Fe₇RhSi₄V₄ (space group P4̄3m); PBEsol+DMFT; largest long-lived d-shell local moment in the paramagnetic state 0.650 Bohr magnetons; largest unscreened (instantaneous) d-shell local moment 1.777 Bohr magnetons; m*/m_band 1.833